We ran PET-OMAD-S (machine-learned potential) on Be5Co in F-43m and found that its longitudinal speed of sound in a polycrystal is 9.091 km/s, its transverse speed of sound in a polycrystal is 5.657 km/s and its elastic Debye temperature is 931.3 K.

We ran PET-MAD-S 1.6+D3(BJ) (machine-learned potential) on Li2Zn2AsP in P-4m2 (1 + 1 superlattice) and found that its volume is 15.9 Å³ per atom.